Simulation summary

Calculations on RaIrF6 (space group R-3) with DFT (r2SCAN) yield an average QTAIM atomic volume of Ra of 26.5 Å³, an average QTAIM atomic volume of Ir of 12.1 Å³ and an average QTAIM atomic volume of F of 13.7 Å³.